{"formula": "am-InGaZnO4", "case": "O atom (neighbours Ga at 1.80 Å (which has 4 O), Ga at 1.90 Å (5 O), Zn at 1.93 Å (4 O); 3.62 Å from the defect) at an O vacancy holding one H (charge -1; as H on metal; the missing O was bonded to 2 In, 1 Ga and 1 Zn; nearest metals In at 2.1 Å, Ga at 2.1 Å, Zn at 2.2 Å, In at 2.3 Å and Zn at 3.3 Å)", "xc": "r2SCAN", "remark": "such values missed their lab check; a learned potential made the glass; it may ionize in a larger cell; metals trap two of the electrons, and in HSE06 such forms are almost never as stable as charge +1", "nuclear quadrupole coupling constant C_Q of ¹⁷O [MHz]": 5.27, "quadrupole asymmetry parameter η": 0.36}